First-principles data

r2SCAN with half a core hole predicts that an O atom (neighbours In at 2.07 Å (which has 5 O), In at 2.11 Å (5 O), In at 2.12 Å (5 O)) in amorphous phase of In-Ga-Zn-O with 3:1:1 cation stoichiometry (undefected host, quenched structure no. 2, broadening width 1 eV, energies corrected to reproduce the experimental peak in ZnO) (remark: not checked against measurements; a learned potential made the glass) has a X-ray absorption cross-section σ at O K-edge peak 1 of 3 of 1.10 Mb, a X-ray absorption cross-section σ at the 2nd of 3 O K-edge peaks of 0.66 Mb and a peak absorption cross section σ$_{peak}$ at the oxygen K edge (3rd peak out of 3) of 0.92 Mb.
PBEsol predicts that Ba-substituted polar orthorhombic ZrO$_2$ with Ba on 3.12% of cation sites and 1.56% of the O sites vacant to compensate it (ε$_{biax}$ = 0%, (111) film, one Zr$_{31}$BaO$_{63}$ SQS, monodomain, axes: 1 long, 3 along P (P = 0 in fluorite)) (remark: not checked against measurements) has a second-order elastic constant C44 of 79 GPa, a second-order elastic constant C55 of 78 GPa and a second-order elastic constant C66 of 108 GPa.
HSE06 on r2SCAN geometries gives an O atom (bonded to 3 Ga; 3.63 Å from the defect) at interstitial H (charge -1; as H on metal; nearest metals Zn at 1.7 Å, Zn at 1.8 Å, Ga at 2.5 Å, Zn at 3.1 Å and Ga at 3.3 Å) in a-Ga-Zn-O (cation ratio Ga:Zn = 1:1) (remark: such values missed their lab check; a learned potential made the glass; usually not the lowest form at this charge) a ¹⁷O quadrupolar coupling constant C_Q of 5.56 MHz.
r2SCAN predicts that NiSi in Pnma, #62 (MnP prototype, b < a < c setting, [101] tensile loading, other stresses relaxed to zero) has a strain perpendicular to both the pulling direction and [010] at 1% axial extension of 0.4 %, a strain perpendicular to both the pulling direction and [010] at 2.5% axial extension of 0.9 %, a strain perpendicular to both the pulling direction and [010] at 3.1% axial extension of 1.1 % and a strain perpendicular to both the pulling direction and [010] at 3.8% axial extension of 1.4 %.
r2SCAN gives an In atom (bonded to 5 O; to 6 O without the defect; 3.03 Å from the defect) at an O vacancy (charge +2; the missing O was bonded to 3 In and 1 Ga; nearest metals In at 2.4 Å, In at 2.6 Å, Ga at 2.7 Å, In at 3.0 Å and Zn at 3.6 Å) in low-density non-crystalline InGaZnO$_4$ (mass density 4.75 g/cm³) (remark: not checked against measurements; a learned potential made the glass; the structure isn't a minimum in HSE06; includes a lasting rearrangement of the glass; without the cell's charged background, about 0.2 eV higher per unit of positive charge; with the core hole its sign may differ) an initial-state In 1s core-level binding energy shift relative to the In average in the defect-free film of 0.30 eV and an initial-state In 1s core-level shift (CLS) from the same atom's binding energy in the pristine structure of 0.19 eV.
LDA on r2SCAN+rVV10 geometries gives a slab model of the monoclinic HfO$_2$ (-111) surface (P21/c, free-standing, 5 cation layers) (double-sided H$_2$O adsorption, 1 per side per 44 Å² cell) (remark: not checked against measurements; sensitive to the arrangement of H) an absolute vacuum-level difference between the two surfaces of 0.00 eV.
RPBE//rev-vdW-DF2 gives CH$_2$NH$_2$(ads) → CH$_2$(ads) + NH$_2$(ads) on C54-phase TiSi$_2$(111) with Si termination an E$_a$ from the adsorbed reactant of 1.27 eV.
r2SCAN+rVV10 predicts that layered hexagonal Al$_{0.67}$Sc$_{0.33}$N alloyed with B (2.08% of the cation sublattice), flat layers imposed (fully relaxed, single Al$_{31}$Sc$_{16}$BN$_{48}$ SQS) (remark: not checked against measurements) has an energy relative to the wurtzite phase of 90.2 meV per formula unit.
detailed balance with unit sticking on rev-vdW-DF2 predicts that Al(CH3CH(CH2)CH3)Cl2 adsorbed on Al-terminated Al3Ti(110) (remark: this method missed its lab check on binding energies) has a log10 of the desorption rate constant in s⁻¹ at 200 °C of -1.9, a log10 of the desorption rate constant in s⁻¹ at 300 °C of 1.5 and a log10 of the desorption rate constant in s⁻¹ at 400 °C of 3.9.
RPBE-D3//r2SCAN+rVV10 predicts that ClF$_3$ on Si$_{0.5}$Ge$_{0.5}$(100) with mixed Si–Ge dimers, OH on the Si end and H on the Ge end, on alternate sides of the row (coverage 0.82 per nm², reacted: split into Cl (on Si) and 3 × F (on Si), 3 Cl-F bonds opened) (remark: not checked against measurements; one random arrangement of the alloy; other products may be lower) has a reactive adsorption energy E$_{ads}$ vs. gas-phase adsorbate (more negative = stronger binding) of -10.39 eV.
TASK on r2SCAN geometries gives heavily B-doped 4H-SiC (P6_3mc) with 6.25% substitution on the C sublattice (3.0×10²¹ cm⁻³) (ordered neutral k-site dopants, 4 Si neighbors, undoped-host lattice (r2SCAN), site sym. 3m, w/o SOC) (remark: not checked against measurements; another form is close in energy, and other methods may prefer it; its carriers are neither clearly free nor bound) a ΔE$_C$ on doping (host-core aligned) of 0.154 eV, a retained spectral weight at the conduction band minimum (CBM) of 98 %, a fraction of the conduction band edge state on boron of 1.9 % and a minority-spin CBM minus majority-spin CBM of 0.017 eV.
ωB97M(2) with measured sublimation enthalpies and rev-vdW-DF2's formation energy of the solid gives the reaction 2 RhCp(CO)2(g) + 11 AlH(CH3)2(g) → Rh2Al9(s) + 2 AlCp(g) + 5/2 C2H2(g) + 4 CO(g) + 2 H2(g) + 17 CH4(g) (remark: the same calculation in ωB97M-V missed its lab check) a reaction enthalpy ΔH at T = 298 K of -9.31 eV.
HSE06 predicts that a Si atom (bonded to 1 H at 1.47 Å and 3 Si at 2.38 to 2.43 Å; 0.8 Å into the Si from the interface) in a stack of SiO2 on Si(001) (model 4) (remark: one small model of the interface) has an IAO atomic charge of silicon in the electronic ground state of 0.02 e.
r2SCAN+rVV10 gives the etch step *AlI2 + *I → AlI3(g) (the Al is an adatom, and takes I from the terrace) on Al(111) with 0.9 I/nm² on the terrace (1.10 nm² supercell) (remark: not checked against measurements) a reaction energy including product desorption of 1.48 eV, a surface reaction energy before product desorption of -0.24 eV and an E$_{des}$ of the gaseous product of 1.72 eV.
ωB97M-V//ωB97X-D3(BJ) gives the gas-phase dissociative ionization e⁻ + BCl(OEt) → BCl⁺ + OEt + 2 e⁻ (remark: not checked against measurements; a structure keeps a stray imaginary mode) a 0 K thermochemical threshold energy of 13.93 eV.
r2SCAN gives an O atom (bonded to 1 In and 3 Zn; 3.43 Å from the defect) at an O vacancy (charge 0; the missing O was bonded to 1 In, 1 Ga and 2 Zn; nearest metals Ga at 1.7 Å, In at 1.8 Å, Zn at 1.9 Å, Zn at 2.8 Å and Zn at 2.9 Å) in amorphous phase of In-Ga-Zn-O with 5:1:6 cation stoichiometry (remark: such values missed their lab check; a learned potential made the glass; the sign means little, as η is near 1) a ¹⁷O quadrupolar coupling constant C_Q of 3.43 MHz and an asymmetry parameter of the nuclear quadrupole interaction of 1.
HSE06 predicts that Zn$_{Si}$ in Si$_2$N$_2$O in Cmc2$_1$, #36 (total magnetization (μB): 3 for q = +1, 2 for q = 0, metastable minimum for q = 0) (remark: the spin is unsure; such values missed their lab check) has a lattice relaxation energy in charge state +1, starting from the relaxed structure of charge state 0 of 0.77 eV, a Huang–Rhys factor on the q = +1 potential energy surface, starting from the q = 0 structure of 11, an effective vibrational quantum ħΩ at charge +1 along the generalized coordinate Q between charge states +1 and 0 of 57 meV, a lattice relaxation energy in charge state 0, starting from the relaxed structure of charge state +1 of 0.80 eV, a Huang–Rhys factor on the q = 0 potential energy surface, starting from the q = +1 structure of 11 and an effective vibrational quantum ħΩ at charge 0 along the generalized coordinate Q between charge states +1 and 0 of 64 meV.
HSE06 on r2SCAN geometries gives F-43m GaAs containing 8.1×10²⁰ cm⁻³ of Se_As defects (3.7% of As sites) (periodic dopants in charge state q = 0, undoped lattice parameters from r2SCAN, w/o SOC) (remark: not checked against measurements) a host-core-aligned shift of the valence band maximum (VBM) with doping of -0.084 eV, a spectral weight retained by the valence band edge of 98 %, a fraction of the valence band edge state on selenium of 1.6 %, a ΔE$_C$ on doping (host-core aligned) of -0.199 eV, a retained spectral weight at the conduction band minimum (CBM) of 86 % and a fraction of the conduction band edge state on selenium of 4.5 %.
ωB97M-V//r2SCAN+rVV10 gives the reaction Al* + 3 F* + 3 Sn(acac)2(g) → Al vacancy + Al(acac)3(g) + 3 SnF(acac)(g) at a top Al atom (originally bonded to 2 O and 2 F) on amorphous Al$_2$O$_3$ surface with an F coverage of 7.2 nm⁻² (1.11 nm² supercell) (remark: r2SCAN+rVV10 missed its lab check on which materials etch; one patch of a glass that a learned potential made; the surface is metastable, as it has a lower form) an overall reaction energy per atom removed of 1.37 eV.
one-shot HSE06 on r2SCAN+rVV10 orbitals and geometries gives a freestanding 6-cation-layer (001) slab cleaved from bulk C2/m β-Ga$_2$O$_3$ (hkl for a 12.2 × 3.0 × 5.8 Å cell, 2×1 in-plane cell, +2 HCl per face per 37 Å²) (remark: not checked against measurements) a surface formation energy (mean of both faces, relative to the crystal and free HCl at 0 K) of -0.40 J m⁻², an energy relative to the bulk β (C2/m) phase and free HCl at 0 K of -78.1 meV per cation and an adsorption energy per HCl relative to the bare film (negative if favorable) of -2.151 eV.
When InP (zincblende, F-43m) is measured, the defect level above the valence band is 210 meV (for Ge, deep acceptor). HSE06 predicts that Ge$_{P}$ in InP (remark: not checked against measurements) has an acceptor level (0/-) above E$_v$ of 0.38 eV and an acceptor level (0/-) below E$_c$ of 1.04 eV.
PBEsol gives Ni$_2$ScAl in Fm-3m, #225 (remark: not checked against measurements) a λ of 0.294, a transport EPC constant λ$_{tr}$ of 0.340 and a logarithmically averaged phonon energy ħω_log of 15.3 meV.
optB88-vdW//rev-vdW-DF2 gives CCHCHCHCCHC(a) → CCHCHCHC(a) + CHC(a) on the nickel (111) surface (remark: not checked against measurements) a Δ$_r$E for separately adsorbed species of -0.30 eV.
HSE06 on r2SCAN geometries predicts that a Zn atom (bonded to 4 O at 1.93 to 2.06 Å) in a-In-Zn-O (cation ratio In:Zn = 1:1) (defect-free, melt-quenched sample 2) (remark: such values missed their lab check; a learned potential made the glass) has a C_Q(⁶⁷Zn) of 16.0 MHz.